Computed values

ωB97M-V/SMD//B3LYP-D4 predicts that the intermediate in the aqueous cleavage of the P-O bond of PO(OH)2-OPO(OH)2 (a cluster model of phosphosilicate glass) by H3PO4 (3 further explicit waters, etchant at 1 mol/L, associative path; at this point: adduct) has a P-O Wiberg bond order (bond to the leaving group) of 0.52, an IAO charge on the central P atom of 2.24 e and a leaving-oxygen IAO charge of -0.97 e.